Computed values

Q: What does PBEsol+U give for Co substituting for Ca in cubic CaSiO3 perovskite (space group Pm-3m) (25% Co) (remark: doubtful: the cell's symmetry or starting geometry may have kept it from a lower structure)?
A: The largest local spin magnetic moment μ_spin is 2.745 μB.

Q: What does PBEsol+SOC give for the (0001) facet of Ga2Mn2Sn (space group No. 164) (t_film = 5.0 Å)?
A: The net magnetization is 1.4 μ_B/atom.

Q: What does r2SCAN give for V3CrMn (space group Cmcm)?
A: The enthalpy of formation is -0.1 eV per atom.

Task: estimate the HSE06 result for an arsenic-for-carbon substitution in CSi4 (space group No. 5) (1/8 substitution).
Answer: theoretical widest DOS gap near the Fermi level EF 0.964 eV and theoretical E_gap (HOMO-LUMO) 0.000 eV
Experimentally, Si0.8C0.2 (alloy, amorphous) has a band gap of 2.0 eV (film, plasma-deposited from SiH4 and C2H4).

Q: What does MACE-MPA-0 (machine-learned potential) give for AlIrO4 (space group No. 109)?
A: The isotropic shear modulus μ (Hill approximation) is 80.90 GPa, the modulus of elasticity (Hill average) is 211.8 GPa, the elastic tensor component C11 is 344.9 GPa, the elastic tensor component C12 is 69.61 GPa, the elastic tensor component C13 is 120.7 GPa and the elastic tensor component C33 is 358.9 GPa.

Q: What does PBEsol give for NbPd6Cu (space group P4/mmm)?
A: The density of states within about 0.4 eV of the Fermi energy is 0.753 states/eV per atom.

Q: What does LDA give for the (100) facet of Al2Cu5Si (space group No. 139) (t_film = 9.4 Å) (remark: doubtful)?
A: The density of states within about 0.2 eV of the Fermi energy is 0.365 states/eV per atom.

Task: estimate the r2SCAN+SOC result for the (11-20) facet of AuHf4N2Sn (space group No. 187) (t_film = 8.1 Å).
Answer: work function φ 3.7 eV

Q: What does PBEsol give for a platinum-for-nickel substitution in Ni4P4Ti5 (space group No. 2) (1/8 substitution) (remark: doubtful: it relaxed to a cell whose proportions differ from the given one's by over 8%)?
A: The substitutional energy is 0.4 eV.

Task: estimate the N12 result for Na4Lu4SeS7 (space group R3m) (remark: doubtful: it includes the strain energy of another functional's geometry).
Answer: enthalpy of formation -1.7 eV per atom

Task: estimate the SevenNet-0 (machine-learned potential) result for AsPdY (space group No. 186).
Answer: enthalpy of formation -1.2 eV per atom

Task: estimate the DD-RSH-CAM result for an arsenic-for-zinc substitution in O4SiZn2 (space group No. 122) (1/8 substitution) (remark: doubtful).
Answer: theoretical widest DOS gap near the Fermi level EF 3.850 eV
In experiments on undoped O4SiZn2 (willemite, R-3), the band gap is 5.4 eV.

Task: estimate the r2SCAN result for In4SbSe3 (space group No. 139).
Answer: unit-cell edge length a 5.934 Å and lattice constant c 11.73 Å

Q: What does PET-OMat-S (machine-learned potential) give for Ag7Au2 (space group No. 189) (remark: without LO-TO splitting)?
A: The top zone-centre optical mode is 154 1/cm.

Q: What does r2SCAN+SOC give for CaInPdPt (space group No. 216)?
A: The enthalpy of formation is -0.7 eV per atom.

Task: estimate the PET-OMat-S (machine-learned potential) result for the (100) facet of Hf2Si2W (space group No. 127) (t_film = 6.6 Å).
Answer: surface formation energy 2.5 J/m²

Task: estimate the r2SCAN result for AlGa3Se2S2Te2 (space group P1).
Answer: median energy of optical transitions 5.548 eV and mixing energy relative to Ga2SeSTe and Al2SeSTe in the Cc structure -3.284 meV per atom

Q: What does PBEsol give for Fe6IrRhTi8 (space group No. 139)?
A: The atomic volume is 13 Å^3/atom.

Task: estimate the r2SCAN+SOC result for the (100) facet of InLa2Rh2 (space group No. 127) (t_film = 7.6 Å).
Answer: density of states within about 0.2 eV of the Fermi energy 0.436 states/eV per atom

Task: estimate the PBEsol result for NiPt3Ag2Cu2Al8 (space group Fmm2).
Answer: atomic volume 14 Å^3/atom

Q: What does r2SCAN+SOC give for the (110) facet of HfMnRhTi (space group No. 99) (t_film = 4.4 Å) (remark: doubtful)?
A: The theoretical E_gap is 0.0 eV.

Task: estimate the HSE06 result for the (100) facet of BPSe4 (space group No. 82) (t_film = 11.2 Å).
Answer: theoretical minimum vertical band gap 2.121 eV

Task: estimate the r2SCAN result for a hafnium-for-scandium substitution in AgAu2Ga2Sc (space group No. 164) (1/6 substitution).
Answer: substitutional energy 0.9 eV

Task: estimate the r2SCAN result for the (100) facet of InSc2Zr (space group No. 119) (t_film = 8.7 Å).
Answer: density of states within about 0.2 eV of the Fermi energy 1.327 states/eV per atom

Task: estimate the r2SCAN result for the (010) facet of AuFe2Pd6 (space group No. 69) (t_film = 11.4 Å).
Answer: density of states within about 0.2 eV of the Fermi energy 0.638 states/eV per atom, spin polarization near EF -55.91 % and largest local spin magnetic moment μ_spin 3.492 μB

Task: estimate the r2SCAN result for a palladium-for-zinc substitution in B3 OZn (1/16 substitution).
Answer: theoretical widest DOS gap near the Fermi level EF 0.852 eV
In experiments on undoped OZn (zinc blende, F-43m), the band gap is 3.27 eV.

Q: What does SevenNet-0 (machine-learned potential) give for V4Mn7NiGa4 (space group P-43m)?
A: The enthalpy of formation is -0.3 eV per atom.

Q: What does r2SCAN give for AgCdS4TlZn (space group No. 82)?
A: The atomic volume is 24 Å^3/atom.

Q: What does HSE12s give for the (110) facet of Ir2TaZr (space group No. 123) (t_film = 10.5 Å)?
A: The work function φ is 4.2 eV.

Task: estimate the r2SCAN result for a beryllium-for-copper substitution in L12 Cu3Pt (1/24 substitution).
Answer: density of states within about 0.4 eV of the Fermi energy 0.373 states/eV per atom

Q: What does LDA give for the (001) facet of IrO6Sc2 (space group No. 136) (t_film = 18.7 Å)?
A: The theoretical E_gap is 0.0 eV.

Q: What does r2SCAN-L give for Bi substituting for Sb in LaYSbTe (space group R3m) (1 in 7)?
A: The density of states within about 0.4 eV of the Fermi energy is 0.474 states/eV per atom.